DFT results

trigonal Ag₃Mg₂SbO₆ (P3₁12, trigonal) | DFT (r2SCAN) (remark: without LO-TO splitting) | highest phonon wavenumber at q = 0 (without LO–TO splitting): 717 cm-1
tetragonal In₂TeS₂ (I4₁md, tetragonal) | DFT (r2SCAN) (remark: signs depend on the cell's orientation) | frequency-doubling coefficient d33: 11.8 pm/V | frequency-doubling coefficient d31: -4.61 pm/V